Simulation summary

AM05 run on Mg5 S1 Se3 Te2 Zn1 in No. 1 finished: mean atomic volume = 27 Å³ per atom
PET-OMat-S (machine-learned potential) run on In2 S2 Se1 in No. 9 finished: formation energy per atom = -0.5 eV atom⁻¹